DFT results

Task: estimate the rVV10 result for a sheet of USb2O6 (space group C2/m) (1 layer).
Answer: conduction band minimum below the vacuum level 4.3 eV

Q: What does r²SCAN give for the (100) surface of Ag2GeO3 (space group Cmc21) (9.7 Å film)?
A: The conduction band minimum below the vacuum level is 4.9 eV.

Task: estimate the HSE06 result for CdPb2Se2Te(010) (space group Immm) (12.1 Å thin film) (remark: doubtful: this k-mesh is coarse for a metal).
Answer: conduction band minimum below the vacuum level 3.8 eV

Task: estimate the r2SCAN+D3(BJ) result for CuLaO3(010) (space group Pbcm) (6.3 Å thin film).
Answer: conduction band minimum below the vacuum level 3.9 eV

Task: estimate the HSE06 result for the (11-20) surface of CsPbBiCl6 (space group P312) (7.3 Å film).
Answer: conduction band minimum below the vacuum level 2.7 eV

Task: estimate the r²SCAN result for scheelite-type barium tungstate(001) (12.5 Å thin film).
Answer: conduction band minimum below the vacuum level 2.2 eV

Task: estimate the vdW-DF3-opt1 result for the (11-20) surface of Hf2TiSiC4 (space group P3m1) (6.8 Å film).
Answer: conduction band minimum below the vacuum level 3.1 eV

Task: estimate the r²SCAN result for neutral antisite Ge on the Pt sublattice in a sheet of Ge2PtS2Te2 (35-site supercell).
Answer: conduction band minimum below the vacuum level 5.2 eV